First-principles data

1. Al3As5B2 (space group Imm2): PET-OMAD-S (machine-learned potential) formation energy per atom -0.12 eV/atom
2. Se2TeZn3 (space group I-4m2), +1% strain applied along the [100] axis: r²SCAN calculated band gap Eg 1.54 eV
3. AsAu2O8P (space group P-4): r²SCAN average electron effective mass 6.44 m₀
4. magnesium lead zinc sulfide Mg2PbZnS4 (space group P3m1), keeping the Mg2HgZnS4 lattice: r²SCAN average electron effective mass 0.66 m₀